Simulation summary

Calculations on In₃Al₂P₄Sb (No. 160) with PBEsol (remark: without LO-TO splitting) yield a highest zone-center phonon frequency of 433 cm-1.

With r2SCAN+D3(BJ), we obtain for Bi₃AlSe₆ (No. 160) (remark: without LO-TO splitting) a highest zone-center phonon frequency of 304 cm-1.